Simulation summary

rhombohedral IGZO (ZnInGaO4) (R3m, rhombohedral), Ta at the In position, ordered cell, defect charge +2, defect density 1e20 cm⁻³, scattering by free carriers not included by r2SCAN + T-matrix and Boltzmann transport (remark: this method missed its lab check on dopants that give free carriers; the defect's scattering is probably a little low; the real, disordered material conducts heat much less well) -> mean defect scattering rate of 0.5 THz phonons 0.021 ns⁻¹, mean defect scattering rate of 1 THz phonons 0.32 ns⁻¹, mean defect scattering rate of 1.5 THz phonons 2.9 ns⁻¹, mean defect scattering rate of 2 THz phonons 33 ns⁻¹, mean defect scattering rate of 3 THz phonons 74 ns⁻¹, mean defect scattering rate of 4 THz phonons 74 ns⁻¹
3C-SiC (F-43m), Fe on C's site, charge +1, 1 unpaired electron, Fe relaxed off the site, like an interstitial beside a vacancy, no free-carrier scattering, 1e20 defects/cm³ by PBEsol (partly with r2SCAN force constants) + T-matrix and Boltzmann transport (remark: the same calculation in r2SCAN missed its lab check on dopants that give free carriers; the defect's scattering is probably a little low; leaves out scattering by the defect's spin or reorientation; from a small supercell, whose images affect the defect strongly; rough, as it relaxed to another structure than r2SCAN's; that move may be an artifact of one k-point; sensitive to a small gap between the defect's levels) -> mean defect scattering rate of 2 THz phonons 1.5 ns⁻¹, mean defect scattering rate of 3 THz phonons 20 ns⁻¹, mean defect scattering rate of 4 THz phonons 260 ns⁻¹, mean defect scattering rate of 6 THz phonons 210 ns⁻¹, mean defect scattering rate of 8 THz phonons 200 ns⁻¹, mean defect scattering rate of 12 THz phonons 190 ns⁻¹
monoclinic gallium sesquioxide, Sc at the Ga position, 1 × 10²⁰ charge-neutral defects per cm³ on octahedral gallium sites by HSE06 (partly with r2SCAN force constants) + T-matrix and Boltzmann transport (remark: the same calculation in r2SCAN missed its lab check) -> mean defect scattering rate of 1.5 THz phonons 0.28 ns⁻¹, mean defect scattering rate of 2 THz phonons 1.1 ns⁻¹, mean defect scattering rate of 3 THz phonons 3.6 ns⁻¹, mean defect scattering rate of 4 THz phonons 13 ns⁻¹, mean defect scattering rate of 6 THz phonons 17 ns⁻¹